r²SCAN predicts that Cd substituting for In (site 3 of 4) in In4GaSb5 (Cm) (1 in 12) (remark: doubtful) has a D(E) averaged from about 0.4 eV below to about 0.4 eV above E_F of 0.134 states/eV per atom. rSCAN gives a neutral Ge vacancy (next to 3 Ge and 1 Si) in Ge3Si2C (P3m1) (24-atom cell) (remark: doubtful) a D(E) averaged from about 0.4 eV below to about 0.4 eV above E_F of 0.207 states/eV per atom. PBEsol gives magnesium gallium antimonide (Mg6GaSb) (Pmm2) a D(E) averaged from about 0.4 eV below to about 0.4 eV above E_F of 0.437 states/eV per atom. optB88-vdW predicts that a neutral Si antisite on the Ti site (Si_Ti) in titanium niobium tantalum silicide (TiNb2TaSi4) (Pmm2) (cell size N_atoms = 32) has a D(E) averaged from about 0.4 eV below to about 0.4 eV above E_F of 0.494 states/eV per atom. r²SCAN+rVV10 predicts that intermetallic MgY2 (R32) has a D(E) averaged from about 0.4 eV below to about 0.4 eV above E_F of 1.218 states/eV per atom. SCC-DFTB (tight binding) gives beta-tin silicon (I41/amd) a D(E) averaged from about 0.4 eV below to about 0.4 eV above E_F of 0.388 states/eV per atom. PBE gives cobalt zinc oxide (CoZn4O5) (Immm) (remark: doubtful) a D(E) averaged from about 0.4 eV below to about 0.4 eV above E_F of 0.318 states/eV per atom and a spin polarization near the Fermi level of -86.43 %. PBEsol gives B incorporated on the N sublattice (B_N) (site 3 of 4) in Zr8CN7 (C2/m) (14.3% B-doped) a D(E) averaged from about 0.4 eV below to about 0.4 eV above E_F of 0.292 states/eV per atom.